Calculated properties

With PBE, we obtain for the (010) surface of NiCu2 in Immm (8.8 Å film) (remark: doubtful) a density of states N(E) averaged over approximately E_F ± 0.2 eV of 0.750 states/eV per atom.
With PBEsol, we obtain for a (001)-oriented film of MoNi (~11 Å thick ({001} of the parent tetragonal lattice), outermost Mo replaced by W) a density of states N(E) averaged over approximately E_F ± 0.2 eV of 1.546 states/eV per atom and a maximum atom-resolved spin moment of 0.001 Bohr magnetons.
Calculations on the (001) surface of rock-salt InP in Fm-3m (13.8 Å film) with PBEsol yield a density of states N(E) averaged over approximately E_F ± 0.2 eV of 0.584 states/eV per atom.
With rev-vdW-DF2, we obtain for the (001) face of B27 titanium monosilicide (film thickness 7.4 Å) a density of states N(E) averaged over approximately E_F ± 0.2 eV of 1.084 states/eV per atom.
With PBE, we obtain for the (110) surface of CoCuAl2 in P4/mmm (6.1 Å film) a density of states N(E) averaged over approximately E_F ± 0.2 eV of 0.665 states/eV per atom.
With LDA, we obtain for delta-NbNi₃ a density of states N(E) averaged over approximately E_F ± 0.2 eV of 0.672 states/eV per atom.
Calculations on the (001) face of titanium mononitride (film thickness 18.9 Å) with PBEsol yield a density of states N(E) averaged over approximately E_F ± 0.2 eV of 0.398 states/eV per atom.
With vdW-DF, we obtain for a two-dimensional (2D) nanosheet of vanadium(IV) selenide in P3̄m1 (2-layer-thick film) a density of states N(E) averaged over approximately E_F ± 0.2 eV of 0.555 states/eV per atom, a spin polarisation in the vicinity of the Fermi level of -8.76 % and a maximum atom-resolved spin moment of 0.592 Bohr magnetons.